Si vacancy defect near the (001) Si/Si4O5N2 interface, 0.6 Å deep in the Si from interface 2, site with 2 O and 2 Si bonds
functional: r²SCAN
remark: one site in one model; a nearby site is lower; a lower state of another sort isn't counted; the defect moves or rebonds away from this site; includes a wider rearrangement of the stack; its rebonding leaves an atom further out short of a bond; the same calculation in HSE06 missed its lab check
effective correlation energy U (charge -1): -0.11 eV

CHOH on O/Ru(0001) at an O precoverage of 5.9 atoms/nm², periodic surface cell of 1.02 square nanometres
functional: rev-vdW-DF2
shortest bond from adsorbate C to surface Ru: 2.04 Å
shortest bond from adsorbate O to surface Ru: 2.24 Å
C-H bond length within the adsorbate: 1.10 Å
C-O bond length within the adsorbate: 1.45 Å
O-H bond length within the adsorbate: 0.98 Å

CH3CH(CH3)NCHCHNC(CH2)CH3 adsorbate on NiAl(100), Al-terminated
functional: rev-vdW-DF2
remark: this method missed its lab check on binding energies
harmonic free energy of adsorption at 10 Pa (200 °C): -3.36 eV
harmonic free energy of adsorption at 10 Pa (300 °C): -3.01 eV
harmonic free energy of adsorption at 10 Pa (400 °C): -2.66 eV

trigonal Ta2C (P-3m1), N_i center, energetically preferred site, N with 6 Ta and 2 C neighbors, referenced to N2 gas
functional: PBEsol on rescaled r2SCAN geometries
remark: not checked against measurements
solution energy (without zero-point energy): -1.65 eV
solution energy (with zero-point energy from r2SCAN): -1.62 eV

rutile SnO2, Ta_Sn center, global-minimum configuration found for each charge state
functional: HSE
remark: not checked against measurements
relaxation volume (charge +1, Fermi level at the valence band top): -2.3 Å³
relaxation volume (charge +1, Fermi level at the conduction band bottom): 6.5 Å³
slope of the formation energy with tensile biaxial strain in the (001) plane (charge +1, Fermi level at the valence band top): 31 meV/%
slope of the formation energy with tensile strain under uniaxial stress along [100] (charge +1, Fermi level at the valence band top): 7 meV/%

orthorhombic MoN (Pnma), Ca_Mo center
functional: r²SCAN
Bader charge of Ca: 1.31 e
magnetic moment of Ca: 0 μB
relaxation volume: 4.9 Å³
shortest Ca-N distance: 2.24 Å
shortest Ca-Mo distance: 2.80 Å

bare α-quartz SiO2(0001), closed by siloxane bridges, Si atom (in C3H9Si; bonded to 3 C, and to O of the surface) of the adsorbed product of the step SiMe3(NMe2) → SiMe3* + NMe2*, coverage 0.70 per nm²
functional: PBEsol ΔSCF on r2SCAN+rVV10 geometries
remark: not checked against measurements; the product may have lower forms
core-level Si 2p3/2 binding-energy shift (relative to Si bonded to N and 3 C in gaseous SiMe3(NMe2)): 0.56 eV

Nb solute at the fcc Rh Σ5 (001) twist grain boundary, area per solute atom of 0.72 nm²
functional: r²SCAN
remark: not checked against measurements
free-surface segregation energy from a substitutional site in bulk Rh (negative if bound) (solute at its most stable site on either fracture surface): -0.42 eV